First-principles data

Ge4SeS3 (P-1, #2), Au at the Ge position (Au_Ge), ordered alloy, Wyckoff position 2i with 2 S and 1 Se neighbors at an average distance of 2.48 Å by r2SCAN+rVV10 -> gold Bader net charge at a total defect charge of +1 0.28 e, gold Bader net charge at a total defect charge of -1 0.11 e, gold Bader net charge at a total defect charge of -3 -0.27 e